Simulation summary

Formula & Symmetry & System & Functional & Result & experiment \\
\hline
CdZnSi$_2$As$_4$ & I$\bar{4}$ & +2% biaxial strain in (100), no Poisson relaxation & PBE0 & computed min. direct gap 2.032 eV; E(ε) − E(0) 8.914 meV per atom; average of the two in-plane principal stresses (tension taken as positive) 3.003 GPa & - \\
two-layer pseudowollastonite (CaSiO$_3$) & - & +2.4% [001] uniaxial strain, lateral dimensions fixed & r2SCAN & computed min. direct gap 5.390 eV & - \\
Li$_2$ScBO$_4$ & I$\bar{4}$ & - & optPBE-vdW & computed min. direct gap 5.227 eV & - \\
2H-SiC & - & (11$\bar{2}$0) in-plane biaxial strain of +1.6% & r2SCAN0 & computed min. direct gap 6.089 eV & unstrained SiC (cubic, F-43m): smallest direct gap = 6.0 eV (300 K) \\
ordered Cs$_{1.5}$Rb$_{0.5}$Te & P$\bar{4}$m2 & P = 0.5 GPa & LDA (VWN) & computed min. direct gap 1.637 eV & - \\
Bi$_2$O$_3$ & P$\bar{4}$2$_1$c & - & HSE06 & computed min. direct gap 2.691 eV & band gap = 2.58 eV (β, tetragonal) \\
K$_2$AgSbO$_4$ & I$\bar{4}$ & (001) in-plane biaxial strain of +1% & PBEsol & computed min. direct gap 0.672 eV & - \\
Hg$_2$Zn$_4$S$_5$Se & R3m & - & CAM-B3LYP & computed min. direct gap 4.091 eV; Hill shear modulus 29.25 GPa; E$_{Hill}$ 76.83 GPa; single-crystal elastic constant C11 105.6 GPa; single-crystal elastic constant C12 49.67 GPa; single-crystal elastic constant C13 43.66 GPa & - \\
Sc$_2$InAlN$_4$ & C2/m & - & evGW0@r2SCAN & computed min. direct gap 3.215 eV & - \\
Sc$_2$YAlO$_6$ & R$\bar{3}$ & - & HSE06 & computed min. direct gap 6.298 eV & - \\
TlAlPAs & R3m & cell parameters taken from InAlPAs & r2SCAN & computed min. direct gap 0.532 eV & - \\
LiSrIrH$_6$ & F$\bar{4}$3m & - & HSE06 & computed min. direct gap 4.780 eV & - \\